Computed values

With DFT-r2SCAN, we obtain for a Zn atom (bonded to 4 O; 3.80 Å from the defect) at an O vacancy holding two H (charge +2; as one H on metal and a hydroxyl; the missing O was bonded to 1 Ga and 3 Zn; nearest metals Ga at 1.7 Å, Zn at 2.3 Å, Zn at 2.8 Å, Zn at 3.0 Å and Zn at 3.4 Å) in amorphous gallium zinc oxide with an atomic Ga:Zn ratio of 1:2 (remark: such values missed their lab check; a learned potential made the glass) a ⁶⁷Zn quadrupolar coupling constant C_Q of -17.4 MHz and an electric field gradient asymmetry parameter of 0.69. Calculations on interstitial Pt in zinc-blende AlP [F-43m] with DFT-HSE06 (remark: a lower state may be missing; this method missed its lab check on levels) yield a ZPL position for electron capture by a center of charge +1 of 1.78 eV, a d_FC (electron capture, initial charge state +1) of 0.29 eV, a mean phonon energy of the q → q − 1 electron-capture transition with q = +1 of 39 meV, a classical barrier for nonradiative electron capture in the +1 charge state of 1.88 eV, a PL peak position for radiative electron capture by the +1 charge state of 1.49 eV and an emission FWHM at 300 K for electron capture in charge state +1 of 0.32 eV. With LAK on r2SCAN geometries, we obtain for N-doped Si₃Ge (P-4m2, 0.694% of Si sites substituted, 2.5×10²⁰ cm⁻³) (ordered alloy, q = 0 dopants in a periodic supercell, 4 Si first neighbours, undoped-host r2SCAN lattice parameters, site symmetry C_s, scalar-relativistic) (remark: not checked against measurements) a projection of the CBM state onto N of 0.0 % and a conduction band edge spin splitting (minority minus majority) of 0.004 eV. With r2SCAN+rVV10, we obtain for restructured C54 TiSi₂(001) with 23.0 F nm⁻² adsorbed on the initially bare surface (1.57 nm² slab cell) (remark: a rebuilt layer, which a real surface needn't reach; r2SCAN+rVV10's magnetism here may be an artefact) a q_Si from Bader analysis before modification, averaged over surface Si that will bond to 3 added F of -0.29 e, an initial mean bond distance to back-bonded Si neighbours, intact bonds, for surface Si that takes up 3 added F of 2.313 Å and a mean bond distance from surface Si carrying 3 added F to its back-bonded Si neighbors, intact bonds, after modification of 2.305 Å. Calculations on an F atom (bonded to Si of the surface; F-surface Si 1.59 Å; one of 3 alike) of reacted SF6 (split into F2S (on N) and 4 × F (on Si)) on bare (0001)-oriented β-Si₃N₄ surface (coverage 0.67 × 10¹⁴ cm⁻²) with HSE06 ΔSCF on r2SCAN+rVV10 geometries (remark: its lab check passed, but had no case like this; the surface is metastable, as it has a lower form; other products may be lower) yield a F 1s BE (vs. E_vac of the adsorbate-free surface, one-point calibration to experiment) of 691.38 eV. With CCSD(T)//ωB97X-D3(BJ), we obtain for the gas-phase dissociative ionization e⁻ + CuCl(NMe3) → CuCl⁺ + NMe3 + 2 e⁻ (remark: not checked against measurements) a minimum energy thermochemically required for the reaction at 0 K of 12.34 eV. Calculations on Bi-site Mg in BiSbTe₃ [P2/m] (chemically ordered alloy, elemental reservoirs (Δμ_i = 0 for all species)) with DFT-HSE06 (remark: an unsure finite-size correction; not checked against measurements) yield a defect formation enthalpy with the Fermi energy at midgap of -1.45 eV, an energetically most favorable charge state, Fermi level halfway between VBM and CBM of -1 e and a formation energy E_f of the defect with charge -1 for a Fermi level at the top of the valence band of -1.14 eV. Calculations on antisite Zn on the Ga sublattice next to In-site W in IGZO (InGaZnO₄) [P2/m] (cation-ordered structure, In site coordinated by 6 O, average distance 2.19 Å, total magnetic moment 1 μB for q = +1 and 2 μB for q = 0, metastable configuration for q = +1) with HISS (remark: from an extrapolated curve; such barriers missed their lab check, and real ones can be far lower) yield a classical hole-capture energy barrier from the crossing of the configuration-coordinate curves, initial charge 0 of 1.60 eV. Calculations on an O atom (bonded to 2 In and 1 Zn; 2.70 Å from the defect) at an O vacancy (charge +2; the missing O was bonded to 1 In, 1 Ga and 1 Zn; nearest metals Zn at 1.8 Å, Ga at 2.0 Å, In at 2.6 Å, In at 3.3 Å and In at 3.4 Å) in amorphous phase of In-Ga-Zn-O with 3:1:2 cation stoichiometry with DFT-r2SCAN (remark: not checked against measurements; a learned potential made the glass; the structure isn't a minimum in HSE06; without the cell's charged background, about 0.2 eV higher per unit of positive charge; with the core hole its sign may differ) yield an initial-state oxygen 1s core-electron binding energy minus its mean value in the film without defects of -0.48 eV and an initial-state contribution to the O 1s binding energy shift, referenced to the same atom with no defect present of -0.15 eV. With r2SCAN+rVV10, we obtain for a neutral Si atom on Sb's site in clean AlSb(110) (1.61 nm² cell) (remark: this method missed its lab check) a segregation energy from the sixth atomic layer to the top atomic layer, negative if favourable of 0.04 eV, a 6th-to-2nd-layer segregation energy, negative when segregation is favoured of -0.06 eV, a 6th-to-3rd-layer segregation energy, negative when segregation is favoured of 0.04 eV and a ΔE(6→4), negative when favorable of -0.02 eV. With ωB97X-D3(BJ), we obtain for the gas-phase silylation MoO2(acac)2 + SiHCl3 → MoO2(SiCl3)(acac) + Hacac (Hacac: acetylacetone (enol), acac: acetylacetonate) a reacting Mo-O bond length in reactant 1 of 2.00 Å, a MBO(Mo–O) for the reacting bond in the first reactant of 0.95, an atomic charge of Mo in the first reactant from Hirshfeld population analysis of 0.93 e, a length of the reacting H–Si bond in the second reactant of 1.47 Å and a Mayer bond index for the H-Si bond that reacts in the second reactant of 0.94. With rev-vdW-DF2, we obtain for an ordered monolayer of the phosphonic acid C6H2F5O3P (R-PO(OH)2 → RPO3H* + H*, R = pentafluorophenyl, H* on a surface anion) on unmodified AlN (101̄0) surface (molecules packed at 2.59 per nm², 2 to a cell) (remark: this kind of calculation missed its lab check; such changes were mostly too negative; protons moved, so the layer isn't quite the equation's product) a Φ_coated − Φ_uncoated (step in E_vac at zero band bending) of 2.15 eV.